Computed values

Li₅Tl₂ in R3̄m, no. 166, Cd dopant on a Tl site, 1 out of 8 / r2SCAN meta-GGA / density of states within about 0.4 eV of the Fermi energy: 0.334 states/eV per atom
tetragonal SrCuO₂, Ni dopant on a Cu site, 1 out of 8 / r2SCAN+rVV10 (remark: doubtful: the run may have ended in a false, metastable or unconverged electronic or spin state) / density of states within about 0.4 eV of the Fermi energy: 0.217 states/eV per atom / spin polarisation near the Fermi level: -28.17 % / total spin magnetic moment of the cell: 1.859 Bohr magnetons
Ba₂Pd₃Ga₄Sn in C222, no. 21 / HSEsol / density of states within about 0.4 eV of the Fermi energy: 0.453 states/eV per atom
Y₃Al₂ in P4/mbm, no. 127, neutral Al vacancy, supercell of 30 atoms / r2SCAN meta-GGA / density of states within about 0.4 eV of the Fermi energy: 1.053 states/eV per atom
D03 Fe₃Ga in Fm3̄m, no. 225, Ca dopant on a Fe site (next to 4 Fe and 4 Ga), 1 out of 24 / MS-B86bl / density of states within about 0.4 eV of the Fermi energy: 0.765 states/eV per atom / spin polarisation near the Fermi level: -40.60 % / highest spin magnetic moment among all atomic sites: 2.556 Bohr magnetons
SrMgZnGa₂ in I4̄m2, no. 119, Li dopant on a Ga site, 1 out of 10 / HSE06 hybrid DFT / density of states within about 0.4 eV of the Fermi energy: 0.395 states/eV per atom
alpha-tantalum hemicarbide, Ir dopant on a Ta site, 16.7% Ir doping / N12 / density of states within about 0.4 eV of the Fermi energy: 0.444 states/eV per atom
TiTaCo₂Al₂ in Pm, no. 6 / MS0 / density of states within about 0.4 eV of the Fermi energy: 0.574 states/eV per atom
Sc4Mn4Si3Ge in Pm / HISS / density of states within about 0.4 eV of the Fermi energy: 0.354 states/eV per atom / spin polarisation near the Fermi level: -58.21 % / highest spin magnetic moment among all atomic sites: 4.197 Bohr magnetons
Mg₅Sc₃ in Cmmm, no. 65 / r2SCAN+rVV10 / density of states within about 0.4 eV of the Fermi energy: 0.793 states/eV per atom
HfAuAg in I4mm / r2SCAN+SOC / density of states within about 0.4 eV of the Fermi energy: 0.453 states/eV per atom
Ta₃Ru in Pm3̄n, no. 223, Mn dopant on a Ru site, 1 out of 8 / DFT (PBEsol) / density of states within about 0.4 eV of the Fermi energy: 0.658 states/eV per atom
Sc₂Ir₆B in Fm3̄m, no. 225 / DFT (PBEsol) / density of states within about 0.4 eV of the Fermi energy: 0.492 states/eV per atom / arithmetic mean of the Voigt and Reuss shear moduli: 146.5 GPa / E_VRH: 373.0 GPa / elastic tensor component C11: 454.3 GPa / elastic tensor component C12: 183.5 GPa / elastic tensor component C44: 154.4 GPa
HfZrNbN3 in P-6m2, Sn substituting for Hf, 1 in 8 / r2SCAN meta-GGA / density of states within about 0.4 eV of the Fermi energy: 0.267 states/eV per atom
RuIrNi₂Al₄ in R3̄m, no. 166, In dopant on an Ir site, 1 out of 4 / HSE06 hybrid DFT / density of states within about 0.4 eV of the Fermi energy: 0.383 states/eV per atom
La₃GaAl₃ in P1̄, no. 2, Ba dopant on a La site (14-fold site), 1 out of 12 / HSE06 hybrid DFT (remark: doubtful: the cells may differ in a second way, such as a distortion that only some of them made, so their differences needn't come from the stated change) / density of states within about 0.4 eV of the Fermi energy: 0.618 states/eV per atom
ScCo₄Au in F4̄3m, no. 216, neutral Sc-on-Au antisite defect, supercell of 24 atoms / v2-sregTM / density of states within about 0.4 eV of the Fermi energy: 0.909 states/eV per atom / spin polarisation near the Fermi level: -59.32 % / total spin magnetic moment of the cell: 21.28 Bohr magnetons / highest spin magnetic moment among all atomic sites: 1.550 Bohr magnetons
La2YNi in P4mm, Pt substituting for Ni, 1 in 8 / r2SCAN+rVV10 / density of states within about 0.4 eV of the Fermi energy: 1.133 states/eV per atom
MgNi2AsO6 in R3 / HSE06 hybrid DFT / density of states within about 0.4 eV of the Fermi energy: 0.172 states/eV per atom / spin polarisation near the Fermi level: 100 % / highest spin magnetic moment among all atomic sites: 1.607 Bohr magnetons
Ti₂Rh in Cmcm, no. 63, neutral Rh vacancy, supercell of 36 atoms / DFT (PBEsol) / density of states within about 0.4 eV of the Fermi energy: 0.927 states/eV per atom
La₂Au₄Ga₃Sb in P4̄m2, no. 115, neutral Ga interstitial, supercell of 30 atoms / r2SCAN+SOC / density of states within about 0.4 eV of the Fermi energy: 0.426 states/eV per atom
YCu₃O₄ in Pm3̄n, no. 223 / DFT (PBEsol) / density of states within about 0.4 eV of the Fermi energy: 0.391 states/eV per atom
Ca₃Pt₂Ga₉ in C2/m, no. 12, neutral Ca vacancy (12-fold site), supercell of 28 atoms / rev-vdW-DF2 / density of states within about 0.4 eV of the Fermi energy: 0.335 states/eV per atom
Ti₅Ge₃O in P6₃/mcm, no. 193, vanadium dopant on a Ti site (8-fold site), 1 out of 20 / r2SCAN meta-GGA / density of states within about 0.4 eV of the Fermi energy: 0.523 states/eV per atom
Nb₆FeRu in Pm3̄, no. 200 / r2SCAN meta-GGA / density of states within about 0.4 eV of the Fermi energy: 0.763 states/eV per atom
RhAgCu5Al in Pmm2 / r2SCAN meta-GGA / density of states within about 0.4 eV of the Fermi energy: 0.429 states/eV per atom
Sr₂NiGe in R3m, no. 160, Zn dopant on a Ge site, 1 out of 7 / MS-PBEl / density of states within about 0.4 eV of the Fermi energy: 0.812 states/eV per atom
Mg₃Cu₂Zn₂P₄ in P3̄m1, no. 164, Au dopant on a Zn site, 1 out of 8 / TM / density of states within about 0.4 eV of the Fermi energy: 0.089 states/eV per atom
MnNi5Zn6 in Immm / DFT (PBEsol) / density of states within about 0.4 eV of the Fermi energy: 0.441 states/eV per atom / spin polarisation near the Fermi level: -21.56 % / arithmetic mean of the Voigt and Reuss shear moduli: 63.48 GPa / E_VRH: 168.2 GPa / highest spin magnetic moment among all atomic sites: 3.196 Bohr magnetons / VRH Poisson's ratio: 0.325
PdAl₂ in Fm3̄m, no. 225, Ti dopant on an Al site, 1 out of 32 / r2SCAN meta-GGA (remark: doubtful) / density of states within about 0.4 eV of the Fermi energy: 0.372 states/eV per atom
Ni₅SnGe in P4/mmm, no. 123, As dopant on a Ge site, 1 out of 4 / N12 (remark: doubtful: the average over energy may be far from the value at the Fermi level itself, and can even change the other way) / density of states within about 0.4 eV of the Fermi energy: 0.401 states/eV per atom
Ba₂RuFeO₆ in Fm3̄m, no. 225, F dopant on an O site, 1 out of 24 / HSE06 hybrid DFT (remark: not the ground state) / density of states within about 0.4 eV of the Fermi energy: 0.086 states/eV per atom / spin polarisation near the Fermi level: -100 % / highest spin magnetic moment among all atomic sites: 4.094 Bohr magnetons